Calculated properties

vanadium disilicide [P6222], C40-type, sheared along [-12-10] on the (0001) plane, remaining stresses relaxed to zero; RPBE; τ_true(γ = 19.2%): 21.1 GPa; τ_true(γ = 20%): 21.2 GPa; τ_true(γ = 21%): 21.0 GPa; τ_true(γ = 24.5%): 7.69 GPa
scandium trialuminide [Pm-3m], Cu₃Au-type, simple shear on the (110) plane in the [1-10] direction, other stress components relaxed; RPBE; τ_true(γ = 19.2%): 8.53 GPa; τ_true(γ = 21%): 8.41 GPa; τ_true(γ = 24.5%): 7.01 GPa
titanium trialuminide [I4/mmm], D0₂₂, shear (001)/[110], all other stress components relaxed; DFT-r2SCAN (remark: past the first instability in r2SCAN); τ_true(γ = 21%): 16.6 GPa; τ_true(γ = 22.8%): 16.9 GPa; τ_true(γ = 24.5%): 16.7 GPa; τ_true(γ = 28%): 15.6 GPa
cobalt disilicide [Fm-3m], fluorite-type structure, at 2 GPa hydrostatic tension, shear on (001) along [110] with other stresses relaxed, stress and strain relative to the dilated state; DFT-r2SCAN (remark: the structure may change to another form before the highest stress; past the first instability in r2SCAN); τ_true(γ = 31.5%): 25.9 GPa; τ_true(γ = 35%): 27.7 GPa; τ_true(γ = 38.5%): 28.3 GPa; τ_true(γ = 40.2%): 28.0 GPa; τ_true(γ = 42%): 16.9 GPa
cobalt aluminide [Pm-3m], (001)[100] shear loading, all other σij = 0; DFT-r2SCAN (remark: run without spin, though a magnetic state lies lower at the highest stress); τ_true(γ = 1.4%): 2.31 GPa; τ_true(γ = 3.5%): 5.75 GPa; τ_true(γ = 7%): 11.3 GPa; τ_true(γ = 10.5%): 16.5 GPa; τ_true(γ = 14%): 21.1 GPa; τ_true(γ = 17.5%): 25.0 GPa
zinc oxide [P63mc], WZ structure, constant hydrostatic P = 4 GPa, (0001)[1-100] shear loading, other σij relaxed, stress and strain referenced to the unsheared crystal at P; DFT-r2SCAN; τ_true(γ = 21%): 6.06 GPa; τ_true(γ = 24.5%): 6.64 GPa; τ_true(γ = 28%): 7.06 GPa; τ_true(γ = 31.5%): 7.21 GPa; τ_true(γ = 35%): 7.06 GPa
platinum silicide [Pnma], MnP-type, b < a < c, (010)[001] shear, all other stress components relaxed; DFT-PBEsol (remark: in r2SCAN the structure is unstable, or nearly so, even before it's strained); τ_true(γ = 1.4%): 1.31 GPa; τ_true(γ = 3.5%): 3.26 GPa; τ_true(γ = 7%): 6.24 GPa; τ_true(γ = 10.5%): 8.70 GPa; τ_true(γ = 14%): 10.3 GPa; τ_true(γ = 16.2%): 10.6 GPa
indium antimonide [F-43m], (111)[1-10] shear loading, all other σij = 0; RPBE; τ_true(γ = 1.4%): 0.22 GPa; τ_true(γ = 3.5%): 0.53 GPa; τ_true(γ = 7%): 1.05 GPa; τ_true(γ = 10.5%): 1.52 GPa; τ_true(γ = 14%): 1.93 GPa; τ_true(γ = 17.5%): 2.27 GPa
ZrN [Fm-3m], in shear on (001) along [100], other stresses relaxed; DFT-r2SCAN; τ_true(γ = 21%): 27.0 GPa; τ_true(γ = 24.5%): 29.9 GPa; τ_true(γ = 28%): 31.5 GPa; τ_true(γ = 30.4%): 31.9 GPa; τ_true(γ = 31.5%): 31.8 GPa; τ_true(γ = 33.2%): 31.2 GPa
InP [F-43m], ordered alloy with Si on 1 of 8 In sites, neutral In7SiP8 cell of symmetry F-43m, in shear on (111) along [11-2], other stresses relaxed; RPBE; τ_true(γ = 21%): 2.76 GPa; τ_true(γ = 24.5%): 3.03 GPa; τ_true(γ = 28%): 3.24 GPa; τ_true(γ = 31.5%): 3.37 GPa; τ_true(γ = 35%): 3.39 GPa; τ_true(γ = 36.8%): 3.37 GPa
tin [I41/amd], white-tin-type structure, (110)[001] shear, other stresses relaxed; DFT-r2SCAN (remark: past the first instability in r2SCAN); τ_true(γ = 10.5%): 2.26 GPa; τ_true(γ = 12.2%): 2.33 GPa; τ_true(γ = 14%): 2.28 GPa; τ_true(γ = 17.5%): 1.80 GPa
cadmium selenide [P63mc], wurtzite, (10-10)[-12-10] shear, all other stress components relaxed; RPBE; τ_true(γ = 21%): 2.26 GPa; τ_true(γ = 24.5%): 2.42 GPa; τ_true(γ = 28%): 2.52 GPa; τ_true(γ = 31.5%): 2.56 GPa; τ_true(γ = 35%): 2.54 GPa; τ_true(γ = 38.5%): 2.38 GPa
gallium antimonide [F-43m], (111)[1-10] shear loading, all other σij = 0; RPBE; τ_true(γ = 21%): 3.71 GPa; τ_true(γ = 24.5%): 3.93 GPa; τ_true(γ = 28%): 3.94 GPa; τ_true(γ = 31.5%): 3.82 GPa
TiSi2 [Cmcm], C49 structure, axes a < c < b, in shear on (001) along [100], other stresses relaxed; RPBE (remark: past the first instability in r2SCAN); τ_true(γ = 17.5%): 16.1 GPa; τ_true(γ = 21%): 16.2 GPa; τ_true(γ = 24.5%): 16.0 GPa; τ_true(γ = 28%): 15.2 GPa
platinum dialuminide [Fm-3m], fluorite phase, (111)[-1-12] shear deformation with the remaining strain components free to relax; RPBE; τ_true(γ = 1.4%): 0.46 GPa; τ_true(γ = 3.5%): 1.08 GPa; τ_true(γ = 7%): 1.85 GPa; τ_true(γ = 8.8%): 2.08 GPa
niobium trialuminide [I4/mmm], D0₂₂, shear (110)/[1-11], all other stress components relaxed; DFT-PBEsol; τ_true(γ = 21%): 14.9 GPa; τ_true(γ = 24.5%): 14.7 GPa; τ_true(γ = 28%): 2.48 GPa
nickel monoaluminide [Pm-3m], (001)[100] shear loading, all other σij = 0; RPBE (remark: past the first instability in r2SCAN); τ_true(γ = 19.2%): 16.9 GPa; τ_true(γ = 21%): 17.2 GPa; τ_true(γ = 22.3%): 17.2 GPa; τ_true(γ = 24.5%): 17.0 GPa; τ_true(γ = 28%): 16.6 GPa
calcium oxide [Fm-3m], (001)[110] shear loading, all other σij = 0; RPBE; τ_true(γ = 21%): 11.6 GPa; τ_true(γ = 24.5%): 12.1 GPa; τ_true(γ = 28%): 12.0 GPa; τ_true(γ = 31.5%): 11.4 GPa
TaC [Fm-3m], in shear on (110) along [1-10], other stresses relaxed; RPBE; τ_true(γ = 1.4%): 4.25 GPa; τ_true(γ = 3.5%): 10.1 GPa; τ_true(γ = 7%): 18.8 GPa